Within r²SCAN+rVV10, cubic Al(110) on orthorhombic ZrGeTe4(010) is found to have a shortest interatomic distance across the interface of 2.57 Å and a dipole-induced potential shift at the interface of -0.503 eV.
Within r²SCAN+rVV10, cubic Ta(110) on tetragonal CsN3(112) is found to have a shortest interatomic distance across the interface of 2.00 Å and a dipole-induced potential shift at the interface of 3.36 eV.
the 2D heterostructure Ca(OH)2/GaSe was studied in r²SCAN+rVV10, where its interface binding energy equals 11.4 meV/Å^2, its interlayer distance d equals 2.46 Å and its interface dipole (ID) equals -0.107 eV.
cubic Xe(100) on cubic SnTe(100) was studied in r²SCAN+rVV10, where its ideal work of separation (W_sep) equals 0.163 J m⁻², its shortest interatomic distance across the interface equals 4.37 Å and its dipole-induced potential shift at the interface equals -0.133 eV.
cubic AlAs(110) covered by tetragonal IrO2(100) was studied in r²SCAN+rVV10 with HSE06 band edges (remark: this method failed a lab check: a barrier's change between two metals on one substrate), where its E_c − E_F at the interface equals 1.38 eV and its E_F − E_v at the interface equals 0.597 eV.
tetragonal NbAs(001) on SiC(100) [F-43m], lattice match 2 was studied in r²SCAN+rVV10, where its shortest interatomic distance across the interface equals 1.99 Å.
a LaScxY1−xO3 (x = 0.5)/Ba0.5Sr0.5Hf0.25Ti0.75O3 heterostructure grown on YLuO3(001) was studied in a dielectric-dependent hybrid+SOC, where its hole barrier from LaSc0.5Y0.5O3 into Ba0.5Sr0.5Hf0.25Ti0.75O3 equals -0.263 eV, its calculated E_g(LaSc0.5Y0.5O3) equals 6.64 eV and its calculated E_g(Ba0.5Sr0.5Hf0.25Ti0.75O3) equals 3.41 eV.
tetragonal XeF2(101)/cubic Ge(100) was studied in r²SCAN+rVV10 with HSE06 band edges, where its hole barrier from XeF2 into Ge equals -3.50 eV and its electron barrier from Ge into XeF2 equals -0.295 eV.
Within r²SCAN+rVV10, Ibam SiSe2(110) on Cmce Bi2TeO6(111) is found to have an ideal work of separation (W_sep) of 0.253 J m⁻², a shortest interatomic distance across the interface of 2.95 Å and a dipole-induced potential shift at the interface of -0.199 eV.
monoclinic As2Te3(001)/orthorhombic Bi2TeO6(010) was studied in r²SCAN+rVV10 with HSE06 band edges, where its hole barrier from As2Te3 into Bi2TeO6 equals 2.20 eV and its electron barrier from Bi2TeO6 into As2Te3 equals -0.104 eV.
Within r²SCAN+rVV10 with HSE06 band edges, the 2D heterostructure CaFI/In2Se3-tet (remark: this method failed a lab check: barrier for holes) is found to have a hole barrier from In2Se3-tet into CaFI of 1.54 eV.
Within r²SCAN+rVV10, cubic BAs(110) on cubic SiC2N4(110) is found to have a shortest interatomic distance across the interface of 1.45 Å and a dipole-induced potential shift at the interface of 0.335 eV.
Within r²SCAN+rVV10, Pb(111) on Nb2O5(111) (B-type pentoxide structure) is found to have an equilibrium interfacial distance d_0 of 2.41 Å.
Ni(111) on Al2O3(0001) (corundum structure) was studied in r²SCAN+rVV10 with HSE06 band edges, where its E_c − E_F at the interface equals 4.96 eV. Experimentally, Ni on Al2O3 (amorphous) has a Schottky barrier for electrons of 3.5 eV (ALD film on (100) Si, not crystallized, internal photoemission).
Pm-3m LaB6(111) on R-3c TeO3(0001), fit 2 was studied in r²SCAN+rVV10, where its shortest interatomic distance across the interface equals 1.46 Å and its dipole-induced potential shift at the interface equals -4.29 eV.
Within r²SCAN+rVV10, tetragonal Sr3Ti2O7(001) on cubic KCl(100) is found to have an ideal work of separation (W_sep) of 0.300 J m⁻², a shortest interatomic distance across the interface of 2.72 Å and a dipole-induced potential shift at the interface of 0.0523 eV.
Within r²SCAN+rVV10 with HSE06 band edges, Pna21 ZnSiN2(010) on P21/c La2Si2O7(011) is found to have a hole barrier from ZnSiN2 into La2Si2O7 of 1.05 eV and an electron barrier from La2Si2O7 into ZnSiN2 of -1.02 eV.
Cd(0001)/Li2CO3(001) was studied in r²SCAN+rVV10 (remark: this method failed a lab check: a work of adhesion's change between two substrates), where its separation work equals 0.330 J m⁻², its adhesion energy W_ad (capped at twice the metal's surface energy) equals 0.328 J m⁻² and its angle of contact equals 107 deg.
Within r²SCAN+rVV10 with HSE06 band edges, Cc Ga2Se3(010) on I-42d MgGeP2(110) is found to have a hole barrier from Ga2Se3 into MgGeP2 of -0.329 eV and an electron barrier from MgGeP2 into Ga2Se3 of -0.359 eV.
trigonal Sb2Te(0001) on tetragonal Ga2AsP(100) [zincblende (110)], lattice match 2 was studied in r²SCAN+rVV10 (remark: this method failed a lab check: work of separation), where its ideal work of separation (W_sep) equals 0.446 J m⁻².
a GaN/In0.25Al0.6875Ga0.0625N heterostructure grown on GaN(0001) was studied in HSE06+SOC, where its calculated E_g(In0.25Al0.6875Ga0.0625N) equals 3.50 eV.
The (105) facet of tetragonal As2 Pd2 Pr1 (space group I4/mmm) was studied in r2SCAN, where its surface energy σ equals 0.8 J m⁻².
Within r²SCAN+rVV10 with HSE06 band edges, Pnma Ca2Si(001) on P4/nmm LaSF(001) is found to have a hole barrier from Ca2Si into LaSF of 2.63 eV and an electron barrier from LaSF into Ca2Si of 0.958 eV.
Fm-3m Ar(110) on P213 RuSi(110) was studied in r²SCAN+rVV10, where its ideal work of separation (W_sep) equals 0.123 J m⁻², its shortest interatomic distance across the interface equals 3.67 Å and its dipole-induced potential shift at the interface equals -0.236 eV.